Calculated properties

r2SCAN shifted to the HSE06 gap predicts that CaRhF6 [P312] has a n(0) of 1.63, an optical dielectric constant of 2.67, a n(589 nm) of 1.70, a zero-frequency electronic birefringence Δn(0) of 0.020, a double refraction for 589 nm light of 0.017 and an optical absorption edge at 1 μm⁻¹ (direct transitions only) of 2.37 eV.

r2SCAN shifted to the HSE06 gap predicts that KNa2Ag3P2 [R-3m] has a n(0) of 3.04, an optical dielectric constant of 9.25, a n(589 nm) of 3.61, a zero-frequency electronic birefringence Δn(0) of 0.390, a double refraction for 589 nm light of 0.553 and an optical absorption edge at 1 μm⁻¹ (direct transitions only) of 1.25 eV.

r2SCAN+U shifted to the HSE06 gap predicts that trigonal CsKMoF6 [P-31c] has a n(0) of 1.45, an optical dielectric constant of 2.09, a n(589 nm) of 1.46, a zero-frequency electronic birefringence Δn(0) of 0.010, a double refraction for 589 nm light of 0.010 and an optical absorption edge at 1 μm⁻¹ (direct transitions only) of 5.83 eV.

r2SCAN+U+rVV10 shifted to the HSE06 gap gives monoclinic LiFe2Br6 [C2/c] a n(0) of 1.98, an optical dielectric constant of 3.92, a zero-frequency electronic birefringence Δn(0) of 0.176, a double refraction for 589 nm light of 1.893, an optical absorption edge at 1 μm⁻¹ (direct transitions only) of 1.96 eV and a calculated absorption edge offset above Eg of 0.01 eV.

r2SCAN shifted to the HSE06 gap with spin–orbit coupling gives orthorhombic Li2UO4 [Pnma] a n(0) of 2.00, an optical dielectric constant of 4.02, a n(589 nm) of 2.06, a zero-frequency electronic birefringence Δn(0) of 0.016, a double refraction for 589 nm light of 0.004 and a constringence of 24.

r2SCAN+rVV10 shifted to the HSE06 gap gives tetragonal ordered CaSe0.75S0.25 [P4/mmm] a n(0) of 2.22, an optical dielectric constant of 4.94, a n(589 nm) of 2.32, a zero-frequency electronic birefringence Δn(0) of 0.001, a double refraction for 589 nm light of 0.002 and a constringence of 16.

r2SCAN shifted to the HSE06 gap predicts that Ba3Cu2HgO6 [P4/mmm] has a n(0) of 2.29, an optical dielectric constant of 5.23, a n(589 nm) of 2.60, a zero-frequency electronic birefringence Δn(0) of 0.234, a double refraction for 589 nm light of 0.570 and an optical absorption edge at 1 μm⁻¹ (direct transitions only) of 2.70 eV.

r2SCAN shifted to the HSE06 gap gives rhombohedral Na3Sn2ClF6 [R-3c] a n(0) of 1.71, an optical dielectric constant of 2.94, a n(589 nm) of 1.77, a zero-frequency electronic birefringence Δn(0) of 0.147, a double refraction for 589 nm light of 0.189 and a constringence of 18.